compound  case  theory  shortest bond length from Ru to the ligand's alcohol OH [Å]  longest bond length from Ru to the ligand's alcohol OH [Å]  min. Ru–water bond length [Å]  longest Ru–O(H2O) bond [Å]
[Ru(C2H6O2)(H2O)4]³⁺(aq)  octahedral, doublet, ligand bound by 2 alcohol OH, protonated at coordinated alcohol O ×2; ligand, in any protonation state: ethylene glycol  B3LYP-D4/C-PCM with no outer waters  2.033  2.078  2.022  2.080